* beta-Si3N4, Os_Si, M_tot = 1 μ_B at q = +1, M_tot = 0 μ_B at q = 0: HSE06 hybrid DFT transition level above valence band (+1/0) 1.51 eV, transition level below conduction band (+1/0) 4.25 eV